rev-vdW-DF2 gives BrCrS in Pmmn (uniaxial [001] strain of -0.8%) a distance from sulfur to the furthest atom in its first coordination sphere of 2.394 Å and an average lateral strain of 0.079 %.
GGA-PBEsol predicts that ordered MgSnS0.5Te1.5 in Pmmm (biaxially strained by +4.5% in the (001) plane) has a distance from sulfur to the furthest atom in its first coordination sphere of 3.177 Å and a relative change in the (001) interplanar spacing of -2.847 %.
GGA-PBE gives O2RhS2Sr2 in Imm2 (uniaxial [001] strain of +0.75%) a distance from sulfur to the furthest atom in its first coordination sphere of 2.626 Å and an average lateral strain of -0.178 %.
GGA-PBEsol predicts that KCrAs2S7 in C2 (+1.6% biaxial strain in the (001) plane) has a distance from sulfur to the furthest atom in its first coordination sphere of 2.397 Å and a relative change in the (001) interplanar spacing of -0.978 %.
PBE+D3(BJ) predicts that NbS8VW2 in Pmm2 (biaxially strained by -1.6% in the (010) plane) has a distance from sulfur to the furthest atom in its first coordination sphere of 2.426 Å and a relative change in the (010) interplanar spacing of 0.432 %.
r2SCAN meta-GGA predicts that Ti5S8 in C2/m (-1.2% biaxial strain in the (001) plane) has a distance from sulfur to the furthest atom in its first coordination sphere of 2.482 Å and a relative change in the (001) interplanar spacing of 0.624 %.
GGA-PBEsol gives WS2 in P21/c (-2% uniaxial strain along [001]) (remark: doubtful) a distance from sulfur to the furthest atom in its first coordination sphere of 2.697 Å.
GGA-PBE gives ordered In0.5Ga0.5Se0.75Te0.125S0.125 in Amm2 (uniaxial [010] strain of +2%) a distance from sulfur to the furthest atom in its first coordination sphere of 2.330 Å and an average lateral strain of -0.487 %.
r2SCAN meta-GGA predicts that ordered GeS0.4Se0.6 in C2/m (0.5 GPa) has a distance from sulfur to the furthest atom in its first coordination sphere of 2.743 Å and a ΔV/V_0 of -0.761 %.
GGA-PBE predicts that ordered ZnS0.875Se0.125 in Pm (uniaxial [010] strain of +3%) has a distance from sulfur to the furthest atom in its first coordination sphere of 2.393 Å and an average lateral strain of -0.855 %.
PBE+D3(BJ) gives ordered Hf0.75Zr0.25S2 in C2/m (biaxially strained by -1.5% in the (100) plane) a distance from sulfur to the furthest atom in its first coordination sphere of 2.543 Å and a relative change in the (100) interplanar spacing of 0.543 %.
PBE+D3(BJ) predicts that TaPt4S10 in C2/m (-2% biaxial strain in the (100) plane) has a distance from sulfur to the furthest atom in its first coordination sphere of 2.478 Å and a relative change in the (100) interplanar spacing of 1.911 %.
r2SCAN+D3(BJ) predicts that ordered W0.5Mo0.5S1.75Se0.25 in Pm (biaxially strained by -1.6% in the (001) plane) has a distance from sulfur to the furthest atom in its first coordination sphere of 2.401 Å and a relative change in the (001) interplanar spacing of 0.627 %.
r2SCAN+D3(BJ) predicts that ZrSn2S6 in C2/m (-2.25% biaxial strain in the (001) plane) has a distance from sulfur to the furthest atom in its first coordination sphere of 2.584 Å and a relative change in the (001) interplanar spacing of 1.474 %.
PBE+D3(BJ) gives BiS2 in C2/m (biaxially strained by +1% in the (001) plane) a distance from sulfur to the furthest atom in its first coordination sphere of 2.839 Å and a relative change in the (001) interplanar spacing of -0.709 %.
GGA-PBE gives ordered Mg0.25Cd0.5Zn0.25S in Pmmm a distance from sulfur to the furthest atom in its first coordination sphere of 2.714 Å.